First-principles data

amorphous InGaZnO<sub>4</sub> cooled from the melt at 270 K/ps, Zn atom (bonded to 4 O; 3.67 Å from the defect) at an O vacancy holding one H (charge +1; as H on metal; the missing O was bonded to 2 In, 1 Ga and 1 Zn; nearest metals In at 2.0 Å, Zn at 2.2 Å, In at 2.8 Å, Ga at 3.3 Å and Ga at 3.5 Å) by HSE06 on r2SCAN geometries (remark: such values missed their lab check; a learned potential made the glass; includes a lasting rearrangement of the glass) => ⁶⁷Zn NQCC (C_Q) 18.3 MHz
amorphous In-Ga-Zn oxide (In:Ga:Zn = 2:1:1), Zn atom (bonded to 4 O at 1.94 to 2.11 Å), defect-free, quenched sample 1 by LAK on r2SCAN geometries (remark: such values missed their lab check; a learned potential made the glass) => ⁶⁷Zn NQCC (C_Q) 31.8 MHz
In-Ga-Zn oxide (amorphous, 1:3:6 metal atomic ratio), Zn atom (bonded to 5 O at 2.02 to 2.31 Å), defect-free quenched configuration #1 by DFT (r2SCAN) (remark: such values missed their lab check; a learned potential made the glass) => ⁶⁷Zn NQCC (C_Q) -16.7 MHz, EFG tensor asymmetry 0.65
amorphous In-Zn oxide (In:Zn = 1:3), Zn atom (bonded to 4 O; 3.35 Å from the defect) (the higher in coupling of 2 such) at an O vacancy holding one H (charge +1; as H on metal; the missing O was bonded to 4 Zn; nearest metals Zn at 1.7 Å, Zn at 2.0 Å, Zn at 2.4 Å, Zn at 2.6 Å and Zn at 3.4 Å) by DFT (r2SCAN) (remark: such values missed their lab check; a learned potential made the glass; includes a lasting rearrangement of the glass) => ⁶⁷Zn NQCC (C_Q) 18.8 MHz, EFG tensor asymmetry 0.80
In-Ga-Zn oxide (amorphous, 1:1:4 metal atomic ratio), Zn atom (bonded to 4 O; 3.23 Å from the defect) at an O vacancy (charge +2; the missing O was bonded to 1 In, 1 Ga and 2 Zn; nearest metals Ga at 2.0 Å, Zn at 2.1 Å, Zn at 2.6 Å, In at 2.7 Å and Zn at 3.2 Å) by LAK on r2SCAN geometries (remark: such values missed their lab check; a learned potential made the glass; includes a lasting rearrangement of the glass) => ⁶⁷Zn NQCC (C_Q) -18.0 MHz